At the r²SCAN+rVV10, under hydrostatic pressure level, the francium potassium antimonide Fr2KSb (space group #216) shows a bulk modulus under hydrostatic pressure of 14 GPa.
At the r²SCAN, under hydrostatic pressure level, the Fe-Rh-In compound Fe3Rh4In (space group #229) shows a bulk modulus under hydrostatic pressure of 204 GPa.
At the r²SCAN+U, under hydrostatic pressure level, the yttrium nickel oxide YNiO2 (space group #12) shows a bulk modulus under hydrostatic pressure of 121 GPa.
According to r²SCAN+U+rVV10, under hydrostatic pressure, Co2B6O9F3(NO3) (space group #146) has a bulk modulus under hydrostatic pressure of 40 GPa.